InN (P63mc), wurtzite structure, in shear on (0001) along [2-1-10], other stresses relaxed; r²SCAN; deformation energy (21% strain in shear) 99.2 meV/atom; deformation energy (24.5% strain in shear) 130.2 meV/atom; deformation energy (28% strain in shear) 162.5 meV/atom; deformation energy (29.8% strain in shear) 178.6 meV/atom; deformation energy (31.5% strain in shear) 194.3 meV/atom
VAl3 (I4/mmm, No. 139), D0₂₂, uniaxial tension along [100], other stresses relaxed; r²SCAN (remark: run without spin, though a magnetic state lies lower at the highest stress); deformation energy ΔE at 1% strain in tension 0.9 meV/atom; deformation energy ΔE at 2.5% strain in tension 5.6 meV/atom; deformation energy ΔE at 5% strain in tension 22.1 meV/atom; deformation energy ΔE at 7.5% strain in tension 48.4 meV/atom; deformation energy ΔE at 10% strain in tension 83.4 meV/atom; deformation energy ΔE at 12.5% strain in tension 124.8 meV/atom
NiAl (Pm-3m, No. 221), under (001)[100] shear, all other stress components relaxed; r²SCAN; deformation energy (1.4% strain in shear) 0.9 meV/atom; deformation energy (3.5% strain in shear) 5.9 meV/atom; deformation energy (7% strain in shear) 23.8 meV/atom; deformation energy (10.5% strain in shear) 53.3 meV/atom; deformation energy (14% strain in shear) 93.1 meV/atom; deformation energy (17.5% strain in shear) 141.5 meV/atom
Ag (Fm-3m, No. 225), under (001)[110] shear, all other stress components relaxed; r²SCAN; deformation energy (1.4% strain in shear) 0.4 meV/atom; deformation energy (3.5% strain in shear) 2.7 meV/atom; deformation energy (7% strain in shear) 10.8 meV/atom; deformation energy (10.5% strain in shear) 23.4 meV/atom
Ru2Al3 (I4/mmm, No. 139), structure type Os2Al3, shear plane (010), shear direction [100], other σij = 0; r²SCAN; deformation energy (21% strain in shear) 230.0 meV/atom
CuZn (Pm-3m, No. 221), [111] tensile deformation with full transverse and shear relaxation; r²SCAN; deformation energy ΔE at 1% strain in tension 1.0 meV/atom; deformation energy ΔE at 2.5% strain in tension 5.8 meV/atom
BeTe (F-43m, No. 216), under (111)[11-2] shear, all other stress components relaxed; r²SCAN; deformation energy (42% strain in shear) 279.9 meV/atom; deformation energy (45.5% strain in shear) 315.4 meV/atom
GaAs (F-43m), ordered alloy with Sn on 1 of 8 Ga sites, neutral Ga7SnAs8 cell of symmetry F-43m, in tension along [111], other stresses relaxed; r²SCAN; deformation energy ΔE at 1% strain in tension 0.5 meV/atom; deformation energy ΔE at 2.5% strain in tension 3.3 meV/atom; deformation energy ΔE at 5% strain in tension 14.8 meV/atom; deformation energy ΔE at 7.5% strain in tension 34.7 meV/atom; deformation energy ΔE at 10% strain in tension 62.0 meV/atom; deformation energy ΔE at 12.5% strain in tension 95.2 meV/atom
ZrN (Fm-3m, No. 225), [211] tensile deformation with full transverse and shear relaxation; r²SCAN; deformation energy ΔE at 15% strain in tension 233.6 meV/atom; deformation energy ΔE at 16% strain in tension 258.3 meV/atom; deformation energy ΔE at 17.5% strain in tension 295.1 meV/atom; deformation energy ΔE at 20% strain in tension 354.6 meV/atom
Be (P63/mmc), in shear on (0001) along [1-100], other stresses relaxed; r²SCAN; deformation energy (14.9% strain in shear) 82.1 meV/atom; deformation energy (15.8% strain in shear) 89.5 meV/atom; deformation energy (17.5% strain in shear) 102.3 meV/atom
NbAl3 (I4/mmm, No. 139), D0₂₂, ideal shear in the (001)[010] system, relaxed (other stresses zero); r²SCAN; deformation energy (1.4% strain in shear) 1.1 meV/atom; deformation energy (3.5% strain in shear) 7.0 meV/atom; deformation energy (7% strain in shear) 27.5 meV/atom; deformation energy (10.5% strain in shear) 60.5 meV/atom; deformation energy (14% strain in shear) 104.6 meV/atom; deformation energy (17.5% strain in shear) 157.8 meV/atom
RhAl (Pm-3m, No. 221), [111] tensile deformation with full transverse and shear relaxation; r²SCAN (remark: past the first instability in r2SCAN); deformation energy ΔE at 17.5% strain in tension 210.7 meV/atom; deformation energy ΔE at 20% strain in tension 253.7 meV/atom; deformation energy ΔE at 22.5% strain in tension 296.7 meV/atom; deformation energy ΔE at 25% strain in tension 339.4 meV/atom; deformation energy ΔE at 27.5% strain in tension 381.4 meV/atom; deformation energy ΔE at 30% strain in tension 422.3 meV/atom
RuO2 (P42/mnm, No. 136), rutile type, shear system (010)[001], other stress components held at zero; r²SCAN (remark: run without spin, though a magnetic state lies lower at the highest stress; past the peak, where the crystal may have given way; past the first instability in r2SCAN); deformation energy (27.6% strain in shear) 312.2 meV/atom
CdTe (F-43m), in uniaxial strain normal to (110), lateral lattice held; r²SCAN; deformation energy ΔE at 1.2% strain in tension 1.0 meV/atom; deformation energy ΔE at 3% strain in tension 6.0 meV/atom; deformation energy ΔE at 6% strain in tension 23.0 meV/atom; deformation energy ΔE at 9% strain in tension 49.5 meV/atom; deformation energy ΔE at 12% strain in tension 83.5 meV/atom; deformation energy ΔE at 15% strain in tension 123.0 meV/atom